Calculated properties

1. tetragonal LaAuGa6 (P4/mmm): vdW-DF3-opt2 mean density of states in a window of roughly ±0.2 eV centred on EF 0.291 states/eV per atom
2. tetragonal Mg5Sn3 (P4/mmm), in the unit cell of Cd5Sn3: HSEsol mean density of states in a window of roughly ±0.2 eV centred on EF 0.365 states/eV per atom
3. rhombohedral LaNbP2 (R-3m), in the unit cell of LaHfP2: hybrid DFT (HSE06) mean density of states in a window of roughly ±0.2 eV centred on EF 0.306 states/eV per atom, mean Fermi speed 4.842 10⁵ m/s
4. orthorhombic Hf4Mn (Ibam), (001) in-plane biaxial strain of +1%, no out-of-plane cell relaxation: BEEF-vdW mean density of states in a window of roughly ±0.2 eV centred on EF 1.149 states/eV per atom, spin polarization near EF -8.93 %, largest atomic spin magnetic moment 0.924 Bohr magnetons
5. trigonal ordered Sn0.375Ge0.25Si0.375 (P3m1), at 3 GPa: AM05+SOC mean density of states in a window of roughly ±0.2 eV centred on EF 0.186 states/eV per atom
6. Li2PtIn (F-43m): DFT (r2SCAN) mean density of states in a window of roughly ±0.2 eV centred on EF 0.340 states/eV per atom, mean Fermi speed 9.195 10⁵ m/s, modulus of rigidity (Hill average) 24.72 GPa, polycrystalline Young's modulus (Hill) 67.11 GPa, second-order elastic constant C11 90.26 GPa, second-order elastic constant C12 72.39 GPa
7. orthorhombic Nb8Pt (Fmmm): r²SCAN+SOC mean density of states in a window of roughly ±0.2 eV centred on EF 0.766 states/eV per atom
8. monoclinic TaIr6Ni2 (C2/m): DFT (r2SCAN) mean density of states in a window of roughly ±0.2 eV centred on EF 1.018 states/eV per atom